Calculated properties

Compound & Symmetry & Functional & Average DOS within approximately ±0.4 eV of the Fermi level [states/eV per atom] \\
\hline
orthorhombic Al$_{9}$Mo$_{2}$Ti & No. 69 & WC & 0.383 \\
TiNb2 & I4/mmm & DFT-HSE06 & 1.273 \\